With a mean-field microkinetic model on RPBE//rev-vdW-DF2 (worse than guessing on published processes), we obtain for the Pt(acac)2/purge/CH₃CH₂I/purge/H₂/purge recipe for thermal ALD of Pt on Pt(111) (doses: 10 Pa for 2 s then 100 Pa for 10 s then 100 Pa for 10 s, with 5 s purges, acac: acetylacetonate) (remark: this model missed its lab check; the model has no sink for the precursor's carbon, so any that stays limits growth; no growth of Pt; that may be false, as this functional puts deposition too far uphill) a net Pt growth per cycle (100 °C) of 0.00 atoms/nm² and a net Pt growth per cycle (400 °C) of 0.00 atoms/nm².

Calculations on the ligand transfer F* + Sn(acac)2 → acac* + SnF(acac), which hands acac to a top Al atom (originally bonded to 5 F) on amorphous AlF₃ (surface unit cell of 1.39 nm²) with r2SCAN+rVV10 (remark: not checked against measurements; one site of one small amorphous model) yield an adsorption energy before reaction (negative if bound) of -2.36 eV, a reaction energy (from the separated reactants to the separated products) of -0.62 eV, a reaction energy (from the separated reactants to the adsorbed products, before desorption) of -1.36 eV and a desorption energy of the gaseous product of 0.74 eV.

With DFT (r2SCAN), we obtain for H at an interstitial site in amorphous In-Si oxide (In:Si = 5:1 at. ratio) (per-site values, averaged) (remark: a learned potential made the glass; not checked against measurements) a lowest single-hop barrier (charge +1, the proton moves to another O) of 0.67 eV.

With DFT (r2SCAN), we obtain for CdSe [P6₃mc] (hexagonal wurtzite, shear plane (101̄0), shear direction [1̄21̄0], cell otherwise free to deform) a shear modulus (at small strain) of 14.3 GPa.